Relaxed structures from a DFT study of the gas-phase ligand exchange Ti(C2H5)F3 + Zn(C2H5)2 → Ti(C2H5)2F2 + Zn(C2H5)F

They can include metastable forms and fragments. Learned potentials proposed many of the starting structures.

The reactants' complex (6 C, 3 F, 15 H, 1 Ti and 1 Zn atoms, singlet), relaxed in ωB97X-D3(BJ):
26
pbc="F F F"
Ti -0.779 1.241 0.034
C -2.744 1.032 0.47
H -2.887 1.516 1.453
H -3.276 1.634 -0.288
C -3.161 -0.437 0.464
H -2.615 -1.012 1.228
H -4.238 -0.548 0.672
H -2.964 -0.909 -0.512
F -0.047 0.247 1.308
F -0.717 0.513 -1.579
F -0.577 2.985 0.156
Zn 1.816 -0.476 -0.605
C 2.27 1.44 -0.602
H 1.503 2.091 -1.062
H 3.106 1.508 -1.323
C 2.717 2.026 0.748
H 1.91 2.009 1.499
H 3.554 1.453 1.179
H 3.052 3.073 0.657
C 1.46 -2.394 -0.66
H 2.069 -2.891 0.118
H 1.826 -2.796 -1.621
C -0.022 -2.756 -0.471
H -0.407 -2.403 0.5
H -0.194 -3.846 -0.509
H -0.655 -2.302 -1.253
